Computed values

Calculations on a free-standing 0.43 nm thick (112) film of tetragonal TaP (space group I41md) (asymmetric slab of 4 atomic layers, Ta-terminated top surface) with RPBE on rescaled r2SCAN geometries (remark: this method missed its lab check on elements' work functions) yield an average work function of the top and bottom surfaces of 4.36 eV.
Calculations on an epitaxial Pd film lattice-matched in plane to single-layer MoS2 (2 ML) with r2SCAN+rVV10 yield a work function (WF) of 5.17 eV, a d_min(first layer–S_sub) of 2.31 Å, a first-layer Bader charge per atom of 0.09 e, an absolute Hirshfeld spin moment per atom of the top layer of 0.40 μ_B and a d-band center (ε_d) of the topmost layer relative to E_F of -1.46 eV.
With rev-vdW-DF2, we obtain for Si-terminated C49-TiSi2(021) (unit cell with a < c < b) with an adsorbed layer of N(CH3)2 (simulation cell of 1.36 nm² in the surface plane) a WF at 2.9 per nm² of 3.69 eV, a Δq_Bader per adsorbate (mean, negative for electron gain) at 2.9 nm⁻² of -0.75 e, a WF at 3.7 per nm² of 3.50 eV, a Δq_Bader per adsorbate (mean, negative for electron gain) at 3.7 nm⁻² of -0.76 e, a WF at 4.4 per nm² of 3.46 eV and a Δq_Bader per adsorbate (mean, negative for electron gain) at 4.4 nm⁻² of -0.76 e.
With rev-vdW-DF2, we obtain for BH/Co(0001) (simulation cell of 0.85 nm² in the surface plane) a WF at 1.2 per nm² of 5.28 eV, a Δq_Bader per adsorbate (mean, negative for electron gain) at 1.2 nm⁻² of -0.08 e, a WF at 4.7 per nm² of 5.00 eV, a Δq_Bader per adsorbate (mean, negative for electron gain) at 4.7 nm⁻² of -0.13 e, a WF at 7.1 per nm² of 5.46 eV and a Δq_Bader per adsorbate (mean, negative for electron gain) at 7.1 nm⁻² of -0.09 e.